Computed values

When an MFM capacitor at 0 V (ferroelectric: tetragonal P4mm PbTiO$_{3}$ (001), both electrodes: Pd (001)) (16 cation planes thick, ending in TiO2 below and PbO above, fcc Pd strained to fit the film, abrupt single-domain model, polarized toward the top interface, planes counted from the interface that the polarization points away from) is calculated with r2SCAN+rVV10 (remark: not checked against measurements), the cation–anion polar displacement along the film normal in cation plane 13 is 0.31 angstrom, the cation–anion polar displacement along the film normal in cation plane 14 is 0.43 angstrom, the cation–anion polar displacement along the film normal in cation plane 15 is 0.32 angstrom and the cation–anion polar displacement along the film normal in cation plane 16 is 0.43 angstrom.
We ran r2SCAN+rVV10 on a short-circuited SrRuO$_{3}$/BaTiO$_{3}$/SrRuO$_{3}$ (001) capacitor with a tetragonal P4mm film and SrO-terminated electrodes (25 cation planes thick, ending in TiO2, cubic perovskite SrRuO3 strained to fit the film, abrupt single-domain model, planes counted from the interface that the polarization points away from) (remark: not checked against measurements) and found that its cation–anion polar displacement along the film normal in cation plane 13 is 0.11 angstrom, its cation–anion polar displacement along the film normal in cation plane 14 is 0.09 angstrom, its cation–anion polar displacement along the film normal in cation plane 15 is 0.11 angstrom, its cation–anion polar displacement along the film normal in cation plane 16 is 0.09 angstrom, its cation–anion polar displacement along the film normal in cation plane 17 is 0.11 angstrom and its cation–anion polar displacement along the film normal in cation plane 18 is 0.09 angstrom.
When a shorted capacitor of tetragonal (P4mm) PbTiO3 (001) between SrO-ended SrIrO3(001) electrodes (17 cation planes thick, ending in TiO2, cubic perovskite SrIrO3 strained to fit the film, abrupt single-domain model, planes counted from the interface that the polarization points away from) is calculated with r2SCAN+rVV10 (remark: not checked against measurements), the cation–anion polar displacement along the film normal in cation plane 13 is 0.20 angstrom, the cation–anion polar displacement along the film normal in cation plane 14 is 0.24 angstrom, the cation–anion polar displacement along the film normal in cation plane 15 is 0.20 angstrom, the cation–anion polar displacement along the film normal in cation plane 16 is 0.24 angstrom and the cation–anion polar displacement along the film normal in cation plane 17 is 0.17 angstrom.
We ran r2SCAN+rVV10 on an MFM capacitor at 0 V (ferroelectric: tetragonal P4mm BaTiO$_{3}$ (001), both electrodes: Pt (001)) (17 cation planes thick, ending in TiO2, at -2% biaxial strain, fcc Pt strained to fit the film, abrupt single-domain model, planes counted from the interface that the polarization points away from) (remark: not checked against measurements) and found that its cation–anion polar displacement along the film normal in cation plane 13 is 0.17 angstrom, its cation–anion polar displacement along the film normal in cation plane 14 is 0.15 angstrom, its cation–anion polar displacement along the film normal in cation plane 15 is 0.17 angstrom, its cation–anion polar displacement along the film normal in cation plane 16 is 0.12 angstrom and its cation–anion polar displacement along the film normal in cation plane 17 is 0.20 angstrom.
When a (001)-oriented ferroelectric KNbO$_{3}$ film (P4mm) sandwiched between short-circuited TiN(001) electrodes (17 cation planes thick, ending in NbO2, rock-salt TiN strained to fit the film, abrupt single-domain model, planes counted from the interface that the polarization points away from) is calculated with r2SCAN+rVV10 (remark: not checked against measurements; the electrode is strained by up to 6.0%), the cation–anion polar displacement along the film normal in cation plane 13 is 0.10 angstrom, the cation–anion polar displacement along the film normal in cation plane 14 is 0.05 angstrom, the cation–anion polar displacement along the film normal in cation plane 15 is 0.05 angstrom, the cation–anion polar displacement along the film normal in cation plane 16 is 0.00 angstrom and the cation–anion polar displacement along the film normal in cation plane 17 is -0.03 angstrom.
When a short-circuited SrIrO$_{3}$/PbZr$_{0.5}$Ti$_{0.5}$O$_{3}$/SrIrO$_{3}$ (001) capacitor with a tetragonal P4mm film and IrO$_{2}$-terminated electrodes (17 cation planes thick, ending in PbO, ordered alloy, cubic perovskite SrIrO3 strained to fit the film, abrupt single-domain model, planes counted from the interface that the polarization points away from) is calculated with r2SCAN+rVV10 (remark: not checked against measurements), the cation–anion polar displacement along the film normal in cation plane 13 is 0.43 angstrom, the cation–anion polar displacement along the film normal in cation plane 14 is 0.32 angstrom, the cation–anion polar displacement along the film normal in cation plane 15 is 0.41 angstrom, the cation–anion polar displacement along the film normal in cation plane 16 is 0.33 angstrom and the cation–anion polar displacement along the film normal in cation plane 17 is 0.34 angstrom.
We ran r2SCAN+rVV10 on a tetragonal P4mm KNbO$_{3}$(001) slab between two Co-terminated CoAl(001) contacts held at the same potential (17 cation planes thick, ending in KO, CsCl-type CoAl strained to fit the film, abrupt single-domain model, planes counted from the interface that the polarization points away from) (remark: not checked against measurements) and found that its cation–anion polar displacement along the film normal in cation plane 13 is 0.06 angstrom, its cation–anion polar displacement along the film normal in cation plane 14 is 0.11 angstrom, its cation–anion polar displacement along the film normal in cation plane 15 is 0.04 angstrom, its cation–anion polar displacement along the film normal in cation plane 16 is 0.13 angstrom and its cation–anion polar displacement along the film normal in cation plane 17 is -0.21 angstrom.
When an MFM capacitor at 0 V (ferroelectric: tetragonal P4mm BaTiO$_{3}$ (001), both electrodes: Rh (001)) (16 cation planes thick, ending in TiO2 below and BaO above, fcc Rh strained to fit the film, abrupt single-domain model, polarized toward the top interface, planes counted from the interface that the polarization points away from) is calculated with r2SCAN+rVV10 (remark: not checked against measurements), the cation–anion polar displacement along the film normal in cation plane 13 is 0.15 angstrom, the cation–anion polar displacement along the film normal in cation plane 14 is 0.15 angstrom, the cation–anion polar displacement along the film normal in cation plane 15 is 0.14 angstrom and the cation–anion polar displacement along the film normal in cation plane 16 is 0.16 angstrom.
When a short-circuited SrNbO$_{3}$/PbTiO$_{3}$/SrNbO$_{3}$ (001) capacitor with a tetragonal P4mm film and SrO-terminated electrodes (17 cation planes thick, ending in TiO2, cubic perovskite SrNbO3 strained to fit the film, abrupt single-domain model, planes counted from the interface that the polarization points away from) is calculated with r2SCAN+rVV10 (remark: not checked against measurements), the cation–anion polar displacement along the film normal in cation plane 13 is 0.19 angstrom, the cation–anion polar displacement along the film normal in cation plane 14 is 0.20 angstrom, the cation–anion polar displacement along the film normal in cation plane 15 is 0.09 angstrom, the cation–anion polar displacement along the film normal in cation plane 16 is 0.04 angstrom and the cation–anion polar displacement along the film normal in cation plane 17 is -0.04 angstrom.
We ran r2SCAN+rVV10 on an MFM capacitor at 0 V (ferroelectric: tetragonal P4mm PbZr$_{0.5}$Ti$_{0.5}$O$_{3}$ (001), both electrodes: Cu (001)) (17 cation planes thick, ending in (Zr,Ti)O2, ordered alloy, fcc Cu strained to fit the film, abrupt single-domain model, planes counted from the interface that the polarization points away from) (remark: not checked against measurements) and found that its cation–anion polar displacement along the film normal in cation plane 13 is 0.33 angstrom, its cation–anion polar displacement along the film normal in cation plane 14 is 0.43 angstrom, its cation–anion polar displacement along the film normal in cation plane 15 is 0.33 angstrom, its cation–anion polar displacement along the film normal in cation plane 16 is 0.39 angstrom and its cation–anion polar displacement along the film normal in cation plane 17 is 0.34 angstrom.
We ran r2SCAN+rVV10 on an MFM capacitor at 0 V (ferroelectric: tetragonal P4mm BaTiO$_{3}$ (001), both electrodes: Al (001)) (17 cation planes thick, ending in TiO2, fcc Al strained to fit the film, abrupt single-domain model, planes counted from the interface that the polarization points away from) (remark: not checked against measurements) and found that its cation–anion polar displacement along the film normal in cation plane 13 is 0.08 angstrom, its cation–anion polar displacement along the film normal in cation plane 14 is 0.04 angstrom, its cation–anion polar displacement along the film normal in cation plane 15 is 0.02 angstrom, its cation–anion polar displacement along the film normal in cation plane 16 is -0.02 angstrom and its cation–anion polar displacement along the film normal in cation plane 17 is -0.11 angstrom.
We ran r2SCAN+rVV10 on a tetragonal P4mm BaTiO$_{3}$(001) slab between two Co-terminated CoAl(001) contacts held at the same potential (17 cation planes thick, ending in BaO, CsCl-type CoAl strained to fit the film, abrupt single-domain model, planes counted from the interface that the polarization points away from) (remark: not checked against measurements) and found that its cation–anion polar displacement along the film normal in cation plane 13 is 0.08 angstrom, its cation–anion polar displacement along the film normal in cation plane 14 is 0.10 angstrom, its cation–anion polar displacement along the film normal in cation plane 15 is 0.07 angstrom, its cation–anion polar displacement along the film normal in cation plane 16 is 0.12 angstrom and its cation–anion polar displacement along the film normal in cation plane 17 is -0.07 angstrom.
We ran r2SCAN+rVV10 on a shorted capacitor of tetragonal (P4mm) KNbO3 (001) between Pd(001) electrodes (17 cation planes thick, ending in NbO2, fcc Pd strained to fit the film, abrupt single-domain model, planes counted from the interface that the polarization points away from) (remark: not checked against measurements) and found that its cation–anion polar displacement along the film normal in cation plane 13 is 0.11 angstrom, its cation–anion polar displacement along the film normal in cation plane 14 is 0.06 angstrom, its cation–anion polar displacement along the film normal in cation plane 15 is 0.09 angstrom, its cation–anion polar displacement along the film normal in cation plane 16 is 0.02 angstrom and its cation–anion polar displacement along the film normal in cation plane 17 is 0.12 angstrom.
We ran r2SCAN+rVV10 on an MFM capacitor at 0 V (ferroelectric: tetragonal P4mm BaTiO$_{3}$ (001), both electrodes: Ag (001)) (16 cation planes thick, ending in TiO2 below and BaO above, fcc Ag strained to fit the film, abrupt single-domain model, polarized toward the top interface, reached by spontaneous reversal from the opposite polarity, planes counted from the interface that the polarization points away from) (remark: not checked against measurements) and found that its cation–anion polar displacement along the film normal in cation plane 13 is 0.13 angstrom, its cation–anion polar displacement along the film normal in cation plane 14 is 0.12 angstrom, its cation–anion polar displacement along the film normal in cation plane 15 is 0.12 angstrom and its cation–anion polar displacement along the film normal in cation plane 16 is 0.14 angstrom.
We ran r2SCAN+rVV10 on a short-circuited SrVO$_{3}$/BaTiO$_{3}$/SrVO$_{3}$ (001) capacitor with a tetragonal P4mm film and VO$_{2}$-terminated electrodes (17 cation planes thick, ending in BaO, cubic perovskite SrVO3 strained to fit the film, abrupt single-domain model, planes counted from the interface that the polarization points away from) (remark: not checked against measurements) and found that its cation–anion polar displacement along the film normal in cation plane 13 is 0.09 angstrom, its cation–anion polar displacement along the film normal in cation plane 14 is 0.11 angstrom, its cation–anion polar displacement along the film normal in cation plane 15 is 0.08 angstrom, its cation–anion polar displacement along the film normal in cation plane 16 is 0.09 angstrom and its cation–anion polar displacement along the film normal in cation plane 17 is 0.05 angstrom.
We ran r2SCAN+rVV10 on a shorted capacitor of tetragonal (P4mm) PbTiO3 (001) between Co-ended CoAl(001) electrodes (17 cation planes thick, ending in PbO, CsCl-type CoAl strained to fit the film, abrupt single-domain model, planes counted from the interface that the polarization points away from) (remark: not checked against measurements) and found that its cation–anion polar displacement along the film normal in cation plane 13 is 0.41 angstrom, its cation–anion polar displacement along the film normal in cation plane 14 is 0.31 angstrom, its cation–anion polar displacement along the film normal in cation plane 15 is 0.38 angstrom, its cation–anion polar displacement along the film normal in cation plane 16 is 0.34 angstrom and its cation–anion polar displacement along the film normal in cation plane 17 is 0.08 angstrom.
When a short-circuited SrRuO$_{3}$/PbTiO$_{3}$/SrRuO$_{3}$ (001) capacitor with a tetragonal P4mm film and SrO-terminated electrodes (17 cation planes thick, ending in TiO2, cubic perovskite SrRuO3 strained to fit the film, abrupt single-domain model, with Al in place of all the outermost cations at its top interface, polarized toward the top interface, reached by spontaneous reversal from the opposite polarity, planes counted from the interface that the polarization points away from) is calculated with r2SCAN+rVV10 (remark: not checked against measurements), the cation–anion polar displacement along the film normal in cation plane 13 is 0.29 angstrom, the cation–anion polar displacement along the film normal in cation plane 14 is 0.37 angstrom, the cation–anion polar displacement along the film normal in cation plane 15 is 0.29 angstrom, the cation–anion polar displacement along the film normal in cation plane 16 is 0.33 angstrom and the cation–anion polar displacement along the film normal in cation plane 17 is 0.04 angstrom.